Calculated properties

* BiAlO₄ (P3₂21): PBEsol me* 0.45 m_0
* Mo₄NbTi (P2/m), at 6 gigapascals: r2SCAN density of states within about 0.2 eV of the Fermi energy 0.716 states/eV per atom
* MoOS (F4̄3m), [001], [110] shear strain component = +3.6%: SCAN magnetization M 0.7 μ_B/atom
* aluminum phosphate (I4̄), uniaxially strained by +1.2% along [110]: GLLB-SC mh* (harmonic average over directions) 4.474 m_0